Computed values

hydroxylated α-cristobalite SiO2(101) (single silanols, 4.9 OH/nm²), loss peak (mostly the antisymmetric C-H stretch of CH3 bonded to O) in the infrared difference spectrum (after less before, reacting groups only, field normal to the surface, 20 cm-1 line width) of the step O-Hf(OMe)3* → O-HfH(OMe)2* + H2C=O (earlier: Hf(OMe)4 monomer binds at O-H and loses OMe as MeOH), 1.6 nm² cell by r²SCAN+rVV10 (remark: such values missed their lab check in r2SCAN+rVV10; the product may have lower forms) => harmonic wavenumber 3060 cm-1
β-phase Si3N4 (0001) surface with areal densities of 6.0 NH2/nm² and 6.0 NH/nm², band of the twist of NH2 bonded to Hf and Si (mixed with the rock of NH2 bonded to Hf and Si; the lower in wavenumber of 2 such; one mode per cell) at the reacting site after the step N-H* + N-Hf(NH2)3* → (N)2Hf(NH2)2* + NH3 (earlier: HfCl4 binds at N-H and loses Cl as HCl, then NH3 replaces the grafted group's Cl with NH2, releasing HCl (three times)), 1.5 nm² cell by r²SCAN+rVV10 (remark: such values missed their lab check in r2SCAN+rVV10; the product may have lower forms) => harmonic wavenumber 892 cm-1